First-principles data

formula, symmetry, case, method, lattice constant a [Å], lattice constant b [Å], lattice constant c [Å], mean distance from the doped site to its 4 nearest neighbours [Å], change in volume per atom [%]
Al2In2AsSb3, C2, "Pb_In defect, 1 of 8 replaced", r2SCAN, 8.806, 12.56, 6.256, 2.917, 1.274